Q: What does MACE-MPA-0 (machine-learned potential) give for Nb₃TiC₃Si (space group P3m1) (remark: without LO-TO splitting)?
A: The top optical phonon is 641 cm-1.

Q: What does rigid-ion Morse (force field) give for Al₂O₃ (space group R3m) (+0.75% uniaxial strain parallel to [112̄0])?
A: The energy relative to the unstrained cell is 0.266 meV/atom and the uniaxial stress, positive in tension is 1.300 GPa.

Q: What does GGA-PBEsol give for Ga4NP2As (space group Amm2) (at 8 GPa)?
A: The lattice constant a is 3.609 Å, the lattice constant b is 7.331 Å, the lattice constant c is 10.28 Å, the density is 5.250 g/cm³ and the mean distance to the nearest neighbour is 2.126 Å.

Task: estimate the PET-OMat-S (machine-learned potential) result for Pt4AuCuSn2 (space group Amm2).
Answer: shear modulus (Hill average) 30.64 GPa, Young's modulus (Hill average) 86.25 GPa, Poisson's ratio (Hill average) 0.407, longitudinal speed of sound in a polycrystal 3.527 km/s, transverse speed of sound in a polycrystal 1.394 km/s and elastic Debye temperature 183.5 K

Task: estimate the PET-OMAD-S (machine-learned potential) result for VTa₅C₆ (space group P3̄m1).
Answer: energy of formation -0.65 eV/atom

Q: What does HSE06@PBE give for YLuO₃ (space group P3m1) (biaxially strained by +3% in the (0001) plane)?
A: The calculated smallest direct gap is 5.680 eV.

Q: What does LDA give for ZrSi3C2Ge2 (space group P3m1)?
A: The volume is 14.8 Å³/atom.

Task: estimate the r²SCAN result for In2Ga3Sb3N8 (space group Pm).
Answer: mean distance from the Sb site to its 4 nearest neighbours 2.334 Å

Q: What does GGA-PBEsol give for Au₃Cu₃Sn₂ (space group Amm2) (+3% uniaxial strain parallel to [100])?
A: The volume is 16.5 Å³/atom.

Task: estimate the GGA-PBEsol result for ordered Ga₀.₈Al₀.₂Bi (space group I4̄).
Answer: density 7.057 g/cm³, mean distance to the nearest neighbour 2.742 Å, lattice constant a 10.02 Å, lattice constant c 6.335 Å and mean distance from the Bi site to its 4 nearest neighbours 2.743 Å

Q: What does revPBE give for Mn₆Cd₂CN (space group P4/mmm)?
A: The density of states within about 0.2 eV of the Fermi level is 0.559 states/eV per atom, the spin polarisation near the Fermi level is -35.95 % and the largest spin moment on one atom is 3.190 μB.

Task: estimate the GGA-PBE result for Ir2Cu (space group I4/mcm) (on the lattice of Co2Cu).
Answer: density of states within about 0.2 eV of the Fermi level 1.256 states/eV per atom

Task: estimate the PET-OMat-S (machine-learned potential) result for ordered MgS₀.₂₅Te₀.₇₅ (space group P4̄m2).
Answer: lowest optical phonon at the zone centre (negative if imaginary) 44.58 cm⁻¹

Task: estimate the LDA result for GeSb₂S₄ (space group R3̄m) (remark: doubtful: it includes the strain energy of another functional's geometry).
Answer: energy of formation -0.16 eV/atom

Task: estimate the GGA-PBEsol result for Ni₃Al₅ (space group P4/mmm) (biaxially strained by -2% in the (001) plane) (remark: doubtful: the k-mesh, or the interpolation on it, may be too coarse).
Answer: density of states within about 0.2 eV of the Fermi level 0.265 states/eV per atom

Q: What does GGA-PBE give for a two-dimensional structure of SbVN₂Cl₂ (in-plane strain: +0.8%, biaxial)?
A: The density of states within about 0.2 eV of the Fermi level is 0.366 states/eV per atom.

Q: What does GGA-PBE give for Pd₂LiBi (space group Fm3̄m) (remark: without LO-TO splitting)?
A: The top optical phonon is 294 cm-1.

Q: What does MACE-MPA-0 (machine-learned potential) give for GeSiO4 (space group C2) (+2.4% biaxial strain in the (001) plane)?
A: The energy relative to the unstrained cell is 3.859 meV/atom and the mean in-plane stress, positive in tension is 1.507 GPa.

Task: estimate the GGA-PBE result for CrHfCN (space group R3m) (remark: not the ground state).
Answer: density of states within about 0.2 eV of the Fermi level 0.503 states/eV per atom, mean Fermi velocity 3.203 10⁵ m/s, spin polarisation near the Fermi level 52.52 % and largest spin moment on one atom 2.134 μB

Task: estimate the AM05 result for CoRuSi₄ (space group P4/mmm).
Answer: density of states at the Fermi level 0.413 states/eV per atom

As measured, NiAl (Pm-3m) has a C44 of 112.1 GPa (B2) and a Poisson's ratio of 0.313 (298 K).
Q: What does GGA-PBEsol give for B2 NiAl (space group Pm-3m)?
A: The elastic constant C44 is 129.0 GPa, the Drude plasma energy (mean over directions) is 7.247 eV, the resistivity times mean free path, ρλ (mean over directions) is 7.249 10⁻¹⁶ Ω m², the Poisson's ratio (Hill average) is 0.305, the longitudinal speed of sound in a polycrystal is 6.770 km/s and the transverse speed of sound in a polycrystal is 3.589 km/s.

Q: What does GGA-PBEsol give for MoRu2Ir2Al4 (space group P3m1)?
A: The density of states within about 0.2 eV of the Fermi level is 0.745 states/eV per atom.

Q: What does GGA-PBE give for La₇Co₄Ni₁₂ (space group I4̄2m)?
A: The lattice constant a is 7.297 Å and the lattice constant c is 14.53 Å.

Q: What does LDA give for Au₃CuSn₄ (space group C2/m) (biaxially strained by -1% in the (001) plane)?
A: The volume is 20.7 Å³/atom.